DFT results

Compound; System; Functional; Remark; Energy of the final state relative to the neutral site alone and H2O in the gas [eV]
an O vacancy near the interface of orthorhombic HfO2(100) on amorphous SiO2; 5.0 Å into the amorphous SiO2 from interface 1, total charge 0, reaction: Si-Si + H2O → Si-OH + H-Si; HISS; "one path at one site in one model; may include a change elsewhere in the stack; the products have a lower arrangement; not checked against measurements"; -1.35